At the r2SCAN+U level, AgMnO3 in No. 204 shows a magnitude of the O quadrupole coupling constant of 7.73 MHz and a highest NQR transition frequency for O of 2.31 MHz.
According to r2SCAN+rVV10, RbSnBr2Cl in I4/mcm has a magnitude of the Cl quadrupole coupling constant of 20.1 MHz and a highest NQR transition frequency for Cl of 10.1 MHz.